Calculated properties

formula & system & functional & remark & Si 2p3/2 initial-state shift vs. Si bound to 4 Cl in SiCl4(g) [eV] \\
\hline
clean (11-20) surface of the 4H polytype of SiC & Si atom (in Cl3Si; bonded to 3 Cl, and to C of the surface) of reacted SiCl4 (split into Cl3Si (on C and Si) and Cl (on Si)), surface coverage 0.93 nm⁻² & r²SCAN ΔSCF on r²SCAN+rVV10 geometries & not checked against measurements; other products may be lower & 0.28 \\